Within DFT (PBEsol), an Al_Ni center in 2H-barium nickelate (No. 194) (on 1 of 6 sublattice sites) is found to have a substitution energy of -4.2 eV. Ga substituting for Pb (site 5 of 5) in Pb5Sn2Se2Te5 (Cm) (1 in 15) was studied in PET-OMat-S (machine-learned potential), where its substitution energy equals 0.5 eV. Ta substituting for W in MgWRh2 (P4/mmm) (1 in 8) was studied in DFT (PBEsol), where its substitution energy equals -0.8 eV. Within HSE06 hybrid DFT, Pd substituting for V in zircon-type LuVO4 (I41/amd) (1 in 6) (remark: doubtful: it includes the strain energy of another functional's geometry) is found to have a substitution energy of 11.8 eV. Within DFT-LDA, substitutional Bi on the Si site (site 1 of 3) in Ni<sub>2</sub>PtSi<sub>3</sub> (R3m, rhombohedral) (substituted fraction x = 1/12) (remark: doubtful: it includes the strain energy of another functional's geometry) is found to have a substitution energy of 1.7 eV. Substitutional Pb on the Al site in AlAs<sub>5</sub>BGa<sub>3</sub> (Imm2, orthorhombic) (substituted fraction x = 1/5) was studied in HSE06 hybrid DFT (remark: doubtful: it includes the strain energy of another functional's geometry), where its substitution energy equals 2.8 eV. Within DFT (PBEsol), Au substituting for Pd (next to 8 Pd and 4 Ta) in TaPd7 (C2/m) (1 in 28) (remark: doubtful) is found to have a substitution energy of 0.6 eV. Within HSE06 hybrid DFT, substitutional Ag on the Zn site in Cd<sub>2</sub>MgTe<sub>4</sub>Zn (Pm, monoclinic) (substituted fraction x = 1/4) is found to have a substitution energy of 1.6 eV.